First-principles data

Crystal, Symmetry, Functional, Bader partial charge averaged over Na sites [e], Bader partial charge averaged over Hg sites [e], Bader partial charge averaged over Rh sites [e], Bader partial charge averaged over F sites [e]
NaHgRhF6, P-31c, r2SCAN, 0.90, 1.39, 1.68, -0.66